Al(acac)(CH3) adsorbed on Al-terminated NiAl(100), acac: acetylacetonate by rev-vdW-DF2 -> shortest bond from adsorbate C to surface Al 2.07 Å, shortest bond from adsorbate O to surface Al 1.83 Å, longest Al-C bond length within the adsorbate 2.48 Å, longest C-C bond length within the adsorbate 1.52 Å, Al-O bond length within the adsorbate 1.85 Å, C-O bond length within the adsorbate 1.60 Å
CH3CHCHC(CH3)O adsorbate on Al/Cu-terminated η2-CuAl(001) slab (axes b < c < a) by rev-vdW-DF2 -> shortest bond from adsorbate C to surface Al 2.04 Å, shortest bond from adsorbate O to surface Al 1.81 Å, longest C-C bond length within the adsorbate 1.53 Å, C-O bond length within the adsorbate 1.32 Å